RhPtNi₂ in I4̄m2, No. 119, (100) surface, 3.6 Å slab by PBEsol+SOC → work function 5.22 eV
BaPt₄Si₄, (100)-oriented film, thickness ≈ 13 Å, indices referred to the ordered cell, Cu substituted for the outermost Pt by r2SCAN → work function 4.06 eV